DFT results

Formula & Case & Functional & Distance between the Au-Au neighbours that the load stretches most (at the highest stress) [Å] & Radius of the largest void, to the nearest nucleus (at the highest stress) [Å] & Largest lateral slip between neighbouring atoms (at the highest stress) [Å] \\
\hline
Σ7 (321)[-111] symmetric tilt grain boundary in fcc Au & pulled along its normal at 0 K with the lateral lattice held, 44-site bicrystal 5.1 Å across at its narrowest with boundaries 12 Å apart, 450 eV cutoff, strain counted from the clean bicrystal's length & r2SCAN & 4.21 & 2.5 & 0.5 \\